Computed values

| Compound | Space group | Case | Theory | Remark | Result | observed |
|---|---|---|---|---|---|---|
| HfVMnSi$_{2}$ | C2/m | - | PET-OMat-S (machine-learned potential) | - | compression modulus 165 GPa | - |
| B-Ta$_{2}$O$_{5}$ | - | - | DFT-HSE06 | - | computed largest spacing between adjacent energy levels near the Fermi level 4.671 eV; computed HOMO-LUMO gap 4.671 eV | Ta2O5 (phase not stated): band gap 3.85 eV (crystalline) |
| LaTaO4 | Cmc21 | In substituting for Ta, 1 in 4 | DFT-r2SCAN | - | substitutional energy 9.33 eV | - |
| VTe$_{2}$ | P$\bar{6}$m2 | $\mathrm{Va_{Te}}^{0}$ (site 1 of 4), 36 atoms per supercell | PBEsol+DMFT | - | largest paramagnetic-state d-shell local moment at long times 1.541 μ_B; largest instantaneous d-shell magnetic moment 2.345 μ_B | - |
| Y6ScAlN8 | P2/m | neutral Sc-on-Y antisite (site 4 of 4), 32-atom cell, from the pure elements | DFT (LDA) | doubtful: it includes the strain energy of another functional's geometry | E$_{form}$ 0.11 eV | - |
| PdPtS$_{4}$ | Fdd2 | - | DFT-r2SCAN | - | V/N 17.8 Å³/atom | - |
| LaCoAs$_{2}$ | P4/nmm | - | DFT-PBEsol | - | length of lattice vector a 3.898 angstrom; lattice constant c 10.21 angstrom; volumetric mass density 7.443 g/cm3; average nearest-neighbor distance ⟨d$_{NN}$⟩ 2.624 angstrom; minimum distance between any two atoms 2.327 angstrom | - |
| YAu$_{2}$Ga$_{2}$ | P4/nmm | - | MS1 | - | DOS near E$_{F}$ (about ±0.2 eV) 0.438 states/eV per atom | - |
| cubic NaO$_{3}$Cl | - | - | DFT-r2SCAN | - | formation energy from the elements -0.74 eV per atom | formation enthalpy -358.6 kJ/mol (298 K) |
| In3SeF7 | P3m1 | - | OFR2 | doubtful | directionally averaged hole effective mass (harmonic mean) 3.356 m0 | - |
| Ga$_{5}$AlN$_{4}$As$_{2}$ | Cm | $\mathrm{V_{As}}^{0}$ (next to 2 Al and 2 Ga), 36 atoms per supercell | AM05 | doubtful | total magnetic moment per cell 0.216 μ_B; largest local magnetic moment (spin contribution) 0.011 μ_B | - |
| (110)-oriented CoNiZn$_{2}$ surface | Fm$\bar{3}$m | film 6.0 angstroms in thickness | DFT-r2SCAN | - | total magnetic moment per atom 0.37 μ_B/atom | - |
| Cs2CaSe2 | C2/c | P substituting for Se, 1 in 12 | DFT-PBEsol | doubtful: two programs disagree under PBEsol | largest local magnetic moment (spin contribution) 0.558 μ_B | - |
| ScInGaAlN$_{4}$ | Pm | - | DFT-PBEsol | - | average electronic part of the relative permittivity 6.277; static refractive index n(0) averaged over directions 2.505 | - |
| zero-dimensional perovskite Cs$_{4}$PbBr$_{6}$ | R$\bar{3}$c | $\mathrm{Bi_{Pb}}$, 1-in-4 replacement | DFT-r2SCAN | - | total magnetic moment per cell 1 μ_B; largest local magnetic moment (spin contribution) 0.505 μ_B | - |
| CoPtNiSi3 | R3m | (11-20) surface, 7.4 Å film | rMS-RPBEl | doubtful: it includes the strain energy of another functional's geometry | surface energy σ 1.63 J/m2 | - |